Computed values

Interstitial Ni in monoclinic HfO2 (P21/c) (net spin 1 μB at charge +1 and 0 μB at charge 0) was studied in DD-r²SCAN, where its ΔQ (+1/0) equals 10.32 amu^½ Å and its max. atomic displacement, +1/0 equals 1.21 Å. Within DD-r²SCAN, Au on Si's site next to Se on Si's site in diamond cubic Si (Fd-3m) (net spin 1 μB at charge 0 and 0 μB at charge -1) is found to have a ΔQ (0/-1) of 2.20 amu^½ Å and a max. atomic displacement, 0/-1 of 0.11 Å. Within hybrid DFT (HSE06), O on C's site in 3C-SiC (F-43m) (net spin 0 μB at charge +2 and 1 μB at charge +1) is found to have a ΔQ (+2/+1) of 0.22 amu^½ Å and a max. atomic displacement, +2/+1 of 0.01 Å. P on Si's site next to a vacancy of Si in α-quartz SiO2 (P3221) (net spin 0 μB at charge -1 and 1 μB at charge -2) was studied in hybrid DFT (HSE06) (remark: one charge is never the lowest (negative U)), where its ΔQ (-1/-2) equals 8.17 amu^½ Å and its max. atomic displacement, -1/-2 equals 0.90 Å. Within DD-r²SCAN, arsenic at the oxygen position (As_O) in corundum (alumina) (net magnetization 1 μB (q = +2), 0 μB (q = +1)) (remark: one charge is never the lowest (negative U)) is found to have a ΔQ (+2/+1) of 2.34 amu^½ Å and a max. atomic displacement, +2/+1 of 0.18 Å.